tetragonal SrLa2InO (space group P4/mmm, no. 123)
functional: r2SCAN+rVV10
Drude plasma energy ħΩ_p: 2.93 eV
root mean square (RMS) electron velocity on the Fermi surface: 4.49 ×10⁵ m/s
ρ0λ product: 26.6 ×10⁻¹⁶ Ω m²
minimum unscreened plasma frequency: 2.42 eV
largest intraband plasma frequency: 3.15 eV
resistivity × MFP along the best axis: 23.7 ×10⁻¹⁶ Ω m²

tetragonal Sc3ZrZn2 (space group P4/mmm, no. 123)
functional: DFT (r2SCAN)
Drude plasma energy ħΩ_p: 3.27 eV
root mean square (RMS) electron velocity on the Fermi surface: 3.01 ×10⁵ m/s
ρ0λ product: 15.2 ×10⁻¹⁶ Ω m²
minimum unscreened plasma frequency: 2.30 eV
largest intraband plasma frequency: 3.66 eV
resistivity × MFP along the best axis: 12.6 ×10⁻¹⁶ Ω m²

cubic YVFe4 (space group F-43m, no. 216)
functional: DFT (r2SCAN)
Drude plasma energy ħΩ_p: 3.51 eV
root mean square (RMS) electron velocity on the Fermi surface: 3.13 ×10⁵ m/s
ρ0λ product: 14.5 ×10⁻¹⁶ Ω m²
spin polarization of the current: 29 %

monoclinic SrCa3Pd2 (space group C2/m, no. 12)
functional: r2SCAN+rVV10
Drude plasma energy ħΩ_p: 2.82 eV
root mean square (RMS) electron velocity on the Fermi surface: 4.51 ×10⁵ m/s
ρ0λ product: 29.8 ×10⁻¹⁶ Ω m²
minimum unscreened plasma frequency: 2.67 eV
largest intraband plasma frequency: 3.08 eV
resistivity × MFP along the best axis: 26.5 ×10⁻¹⁶ Ω m²

Ti8CoAg3 (space group P4/mmm)
functional: DFT (r2SCAN)
Drude plasma energy ħΩ_p: 3.09 eV
root mean square (RMS) electron velocity on the Fermi surface: 3.36 ×10⁵ m/s
ρ0λ product: 18.8 ×10⁻¹⁶ Ω m²
minimum unscreened plasma frequency: 2.39 eV
largest intraband plasma frequency: 3.39 eV
resistivity × MFP along the best axis: 15.8 ×10⁻¹⁶ Ω m²

monoclinic GeMoTe6 (space group C2/m, no. 12)
functional: r2SCAN+rVV10
Drude plasma energy ħΩ_p: 2.30 eV
root mean square (RMS) electron velocity on the Fermi surface: 3.79 ×10⁵ m/s
ρ0λ product: 39.0 ×10⁻¹⁶ Ω m²
minimum unscreened plasma frequency: 1.17 eV
largest intraband plasma frequency: 2.79 eV
resistivity × MFP along the best axis: 28.5 ×10⁻¹⁶ Ω m²

BaAu2GaSn (space group I-4m2)
functional: DFT (r2SCAN)
Drude plasma energy ħΩ_p: 5.24 eV
root mean square (RMS) electron velocity on the Fermi surface: 7.51 ×10⁵ m/s
ρ0λ product: 14.5 ×10⁻¹⁶ Ω m²
minimum unscreened plasma frequency: 3.53 eV
largest intraband plasma frequency: 5.91 eV
resistivity × MFP along the best axis: 11.4 ×10⁻¹⁶ Ω m²

tetragonal Zr2Pt2Al (space group P4/mbm, no. 127)
functional: DFT (r2SCAN)
Drude plasma energy ħΩ_p: 4.26 eV
root mean square (RMS) electron velocity on the Fermi surface: 4.87 ×10⁵ m/s
ρ0λ product: 14.4 ×10⁻¹⁶ Ω m²
minimum unscreened plasma frequency: 2.96 eV
largest intraband plasma frequency: 6.08 eV
resistivity × MFP along the best axis: 7.99 ×10⁻¹⁶ Ω m²